substitutional Al on an In site with added H near the amorphous HfO₂/amorphous In₂O₃ interface, depth in a-In₂O₃ = 3.0 Å, relative to interface 1 / HSE06 (remark: one site in one model) / M_tot (spin) for charge state +1: 0.00 μ_B
cubic AuAl₂ in Fm3̄m, #225, Cl at a vacancy trap on the Al sublattice, chlorine with 4 Au and 6 Al in its coordination shell / r2SCAN (remark: not checked against measurements) / interstitial Cl–vacancy binding energy without zero-point correction (positive = attractive): 2.27 eV / vacancy trapping energy of interstitial chlorine with zero-point correction (positive when trapping is favorable): 2.26 eV
Rh(CH₂CHCH₂)₂(CH₂CHCH)(a) → Rh(CH₂CHCH₂)₂(a) + CH₂CHCH(a), RhAl(110), Al/Rh termination / rev-vdW-DF2 (remark: this method missed its lab check) / activation energy (E_a) relative to the adsorbed reactant state: 0.50 eV
substrate-free Hf₀.₅Zr₀.₅O₂ film 12 cation layers thick, cut parallel to the (112) plane of the tetragonal P42/nmc crystal, orientation given in the axes of a 3.6 × 3.6 × 5.2 Å cell, Hf planes alternating with Zr planes, both faces clean / r2SCAN+rVV10 (remark: not checked against measurements; it may have no barrier to the lower form; only metastable) / E_surf (mean of both faces): 1.94 J m-2 / energy difference E − E_m (m: bulk monoclinic P21/c phase): 464.2 meV per cation / excess energy over the most stable geometry identified for the same slab: 48 meV per cation / absolute difference in E_vac between the top and bottom surfaces: 0.00 eV
2H-WSe₂, Cl–P complex (Cl_{Se}–P_{Se}), 2H polytype, at the measured lattice, charge 0, atom: Cl with 3 W at 2.47 Å, part of the defect / HSE06 ΔSCF on r2SCAN geometries (remark: such values missed their lab check, which had only other elements) / Cl 2p BE shift referenced to the chlorine-on-selenium defect with charge +1: -0.48 eV
InGaZnO₄ (amorphous), O atom (neighbours Ga at 1.79 Å (which has 4 O), Zn at 1.91 Å (4 O), Zn at 1.93 Å (4 O)), defect-free, melt-quenched sample 5, broadened by 1 eV, energy scale aligned to the experimental peak of ZnO / r2SCAN with a full core hole (remark: not checked against measurements; a learned potential made the glass) / O K-edge XAS peak cross-section (1st of 2 peaks): 1.02 Mb / O K-edge XANES peak height (absolute cross section, 2nd of 2 peaks): 1.06 Mb
bare (0001) face of ruthenium, full inhibitor layer of CF3C2H4SH (bound by CF3C2H4SH → C3H4SF3* + ½ H2), 1.57 nm² periodic slab, molecular surface concentration 5.7 nm⁻² / r2SCAN+rVV10 (remark: this method missed its lab check on layers' densities and losses) / mean ΔE_r per molecule: -2.35 eV / ΔE_rxn for re-adsorbing the most weakly bound molecule: -1.95 eV
C in Fd-3m, Sc on C's site, charge -1, no free-carrier scattering, 1e20 defects/cm³ / r2SCAN + T-matrix and Boltzmann transport (remark: this method missed its lab check on dopants that give free carriers; may not be converged in the phonon mesh) / lattice thermal conductivity κ_L at 200 K: 650 W/(m K) / lattice thermal conductivity κ_L at 400 K: 424 W/(m K) / lattice thermal conductivity κ_L at 600 K: 381 W/(m K)
ZrIr in Cmcm / LAK (remark: not checked against measurements) / Fermi surface area (both spin channels included): 17.5 Å⁻² / average Fermi velocity: 6.53 ×10⁵ m/s / N(E_F): 0.327 states/(eV atom)
wurtzite AlN in P63mc, Ni on Al's site, net spin 3 μB at charge 0 and 2 μB at charge -1 / HSE06 / (0/-1) level relative to the valence band maximum: 2.21 eV / (0/-1) level's depth below the conduction band minimum: 3.38 eV
RuAl(110) surface carrying 8.0 adsorbed sulfur atoms per nm², with no adsorbates beforehand, A = 1.00 nm² per surface cell / r2SCAN+rVV10 (remark: from a provisional projection; r2SCAN+rVV10's magnetism here may be an artefact) / initial-state average ICOHP of the back bonds to Al left unbroken, for surface Ru that gains 2 added S neighbours: -1.94 eV / final-state average ICOHP of the unbroken back bonds to Al of surface Ru atoms having 2 added S neighbors: -1.59 eV
TiN(100) (clean surface), reaction MoF6 → MoF5* + F* at a full inhibitor layer of aniline (bound by aniline → C6H6N* + ½ H2; 4.5 per nm²), less one molecule per cell,, slab cell with a surface area of 1.78 nm² / optB88-vdW//r2SCAN+rVV10 (remark: not checked against measurements; from a constrained structure, not a true saddle; the top may be a constrained point on the way into the layer) / energy of the transition state with respect to the separated reactants: -1.30 eV / shift of the transition-state energy by the inhibitor, inhibited less uninhibited surface, each at its best site: 2.66 eV
hexagonal TaN in P6̄m2, #187, H at a vacancy trap on the Ta sublattice, H coordination: 2 Ta + 4 N, incl. E_f of the Ta vacancy, μ_H from H₂(g), μ_Ta from elemental Ta / r2SCAN+rVV10 on rescaled r2SCAN geometries (remark: not checked against measurements) / heat of solution without zero-point correction: 3.44 eV / impurity solution energy after r2SCAN zero-point correction: 3.57 eV
c-BAs, Ni at the B position, charge state -1, 2 unpaired electrons / r2SCAN / on-site force constant of Ni along the softest direction: 13.7 eV/Å² / middle eigenvalue of the on-site force-constant matrix of Ni: 13.7 eV/Å² / on-site IFC of Ni (stiffest axis): 20.0 eV/Å²
Hf(NEtMe)4 adsorbed on Ge(100)-(2×1), with one H on each dimer atom, molecularly adsorbed at 0.39 per nm² / r2SCAN+rVV10 / surface deformation energy: 0.01 eV / adsorbate deformation energy: 0.05 eV / interaction term of the adsorption energy, with adsorbate and surface in their deformed geometries: -0.82 eV / E_c^nl contribution to E_ads: -0.63 eV
gaseous Zr(SiMe3)Cl3, name: trichloro(trimethylsilyl)zirconium / PBE0-D3(BJ)//ωB97X-D3(BJ) (remark: not checked against measurements) / IP_vert: 8.34 eV / first adiabatic ionization energy: 7.71 eV / vertical first electron affinity: 1.08 eV / adiabatic electron affinity: 1.52 eV / anion vertical electron detachment energy (VEDE): 1.96 eV
4H-SiC, P–N complex (P_{Si}–Nᵢ), 4H polytype, charge +1, spin 1/2, on the quasi-cubic site of Si, about C1 symmetry, nucleus: C with 4 Si at 1.86 to 1.88 Å, 2.83 Å from the atom with the most spin, mean of 2 alike / DD-PBE0 on HSE06 geometries / isotropic ¹³C hyperfine coupling constant: 12.9 MHz / b(¹³C) (where A∥ = a + 2b): 2.58 MHz / N↑ − N↓ in the atom's Voronoi cell: 0.023 electrons
monoclinic HfO₂, space group P21/c, polar-phase (101) in-plane lattice, ε_∥ = -1%, this phase in its lowest-energy epitaxial orientation / HSE06 on r2SCAN+rVV10 geometries (remark: not checked against measurements; the monoclinic phase is strongly distorted) / energy relative to the polar orthorhombic Pca2_1 film: 10.4 meV per formula unit
single Ag atom on free-standing monolayer 1H-WS₂ with a V_WS6 vacancy complex (one W and its six S neighbours missing) / RPBE on r2SCAN+rVV10 geometries (remark: the same calculation in r2SCAN+rVV10 missed its lab check; the empty opening is metastable) / E_b at the lowest-energy site, relative to the free atom (positive = bound): 3.88 eV / ΔE at the most stable site, relative to an adatom on the defect-free sheet: -3.85 eV
In-Ga-Zn oxide (amorphous, 5:1:6 metal atomic ratio), Zn atom (neighbours O at 1.90, 1.97, 2.00 and 2.17 Å; nearest metal Zn at 2.95 Å; 4.84 Å from the defect) at an O vacancy (charge +1; the missing O was bonded to 1 In, 1 Ga and 1 Zn; nearest metals Ga at 1.8 Å, Zn at 2.1 Å, In at 2.4 Å, Zn at 3.3 Å and Zn at 3.8 Å) / LAK on r2SCAN geometries (remark: a learned potential made the glass; it may ionize in a larger cell; this form is never the stable one in HSE06) / s-orbital spin population in the atom's PAW sphere: 0.004 electrons / p component of the local spin magnetization in the PAW sphere: 0.004 electrons / spin-up minus spin-down d occupation in the atom's PAW sphere: 0.002 electrons
β-Si₃N₄(0001) with 6.0 surface NH₂ and 6.0 surface NH species per square nanometre, reaction N-MoCl4* + N2H4 → N-MoCl3(NHNH2)* + HCl (co-reactant's ligand exchange; following N-H* + MoCl5 → N-MoCl4* + HCl; the grafted Mo is bonded to one N of the surface; one surface proton has also moved), lateral cell area of 1.50 nm² / r2SCAN+rVV10 / d_Mo-N (new bond, final state): 2.04 Å
monoclinic Ga₂O₃, Y at the Ga position, octahedral Ga site, neutral charge state, defect concentration 1 × 10²⁰ cm⁻³ / HSE06 (partly with r2SCAN force constants) + T-matrix and Boltzmann transport (remark: the same calculation in r2SCAN missed its lab check; the longest shear waves are probably too slow) / mean phonon-defect scattering rate τ⁻¹ at a frequency of 1 THz: 0.23 ns⁻¹
polar Pca2₁ phase of Hf₀.₅Zr₀.₅O₂ with 6.25 cat.% Y and compensating vacancies on 1.56% of O sites, (111) film under +1% biaxial strain, one quasirandom Hf₁₅Zr₁₅Y₂O₆₃ supercell, lowest of the unconstrained polarization-reversal paths found, 32 f.u. reversed / r2SCAN (remark: not checked against measurements) / switching barrier E_b: 32.4 meV per formula unit
c-Si, C–C complex (C_{Si}–Cᵢ), charge 0, spin 1, about D2d symmetry, nucleus: Si with 4 Si at 2.34 to 2.36 Å, 3.95 Å from the atom with the most spin, mean of 4 alike / HSE06 / N↑ − N↓ in the atom's Voronoi cell: -0.001 electrons / integrated p spin density inside the atomic PAW sphere: -0.001 electrons
gas-phase reaction CdEt2 → CdEt + Et / a collision-limit estimate on PBE0-D3(BJ) (remark: not checked against measurements) / log10(k∞,max/s⁻¹) at 200 °C: -4.3 / log10(k∞,max/s⁻¹) at 300 °C: -0.1 / log10(k∞,max/s⁻¹) at 400 °C: 2.8
SnF₄ (001), reaction Sn(acac)3* + F* + Sn(acac)2(g) → Sn(acac)4* + SnF(acac)(g) at a top Sn atom (originally bonded to 6 F), A = 1.65 nm² per surface cell / ωB97M-V//r2SCAN+rVV10 (remark: not checked against measurements; a state is an ion pair, not a neutral adsorbed molecule; a state may be metastable; crowded by its periodic images) / ΔE_rxn for the ligand-uptake step: -0.01 eV
Si dangling bond (backed by two Ge and one Si) with added F near the interface of HfO2/SiO2 on Si0.75Ge0.25(001) strained to Si, d = 0.6 Å from interface 4 into Si₀.₇₅Ge₀.₂₅, lower Si₀.₇₅Ge₀.₂₅(001)/SiO₂ interface / HSE06 (remark: one site in one model; shallow levels aren't counted; a lower structure may be missing) / stable charge from the valence band maximum to the conduction band minimum of Si₀.₇₅Ge₀.₂₅: 0.00 e
gaseous Ti(OH)4 / PBE0-D3(BJ) / distance from the central Ti to the ligand O atom: 1.802 Å / partial charge on the central Ti from IAO population analysis: 1.58 e / Q_Bader of the central Ti: 2.36 e
gas-phase dissociative ionization e⁻ + LaCl2(NMe2) → LaCl(NMe2)⁺ + Cl + 2 e⁻ / ωB97M-V//ωB97X-D3(BJ) (remark: not checked against measurements) / reaction threshold energy from thermochemistry at 0 K: 10.52 eV
orthorhombic ZrSi in Cmcm, #63, Zr self-interstitial / PBEsol (remark: the same calculation in r2SCAN missed its lab check on diffusion in compounds; its lowest form is Zr on Si's site plus Si interstitial; a lower path may exist) / migration barrier along the a axis: 1.35 eV / diffusion activation energy Q along the a axis, defect formation plus migration, stoichiometric composition at 300 °C: 9.34 eV / migration energy along a, referenced to the lowest-energy metastable state on the migration path: 0.49 eV / activation energy for migration along [010]: 1.52 eV / activation energy for diffusion along b (formation + migration), stoichiometric crystal at 300 °C: 9.52 eV / diffusion barrier along [010] with the lowest metastable state along the pathway as the energy zero: 0.67 eV
amorphous indium gallium zinc oxide (In:Ga:Zn = 2:1:1 in atomic ratio) with interstitial chlorine, site that at charge -1 holds Cl as chloride bridging one Ga cation at 2.56 Å and two In cations at 2.62 and 2.66 Å, Fermi energy at the conduction band bottom, half of one Cl₂ molecule as reference / HISS (remark: a learned potential made the glass; not checked against measurements; one site in one model; includes a lasting rearrangement of the glass) / E_form, charge state -1: -0.24 eV
reaction Mo(CH2CHCH2)Cp(CO)2(g) + 8 NH3(g) → Mo(s) + 8 HCN(g) + 2 CO(g) + 13 H2(g) / rev-vdW-DF2 (remark: this method missed its lab check, putting depositions too far uphill) / reaction energy without zero-point or thermal corrections: 18.69 eV / free energy of reaction, ΔG_r, at 200 °C and a partial pressure of 1 bar for each gas: 6.53 eV / free energy of reaction, ΔG_r, at 300 °C and a partial pressure of 1 bar for each gas: 4.64 eV / free energy of reaction, ΔG_r, at 400 °C and a partial pressure of 1 bar for each gas: 2.73 eV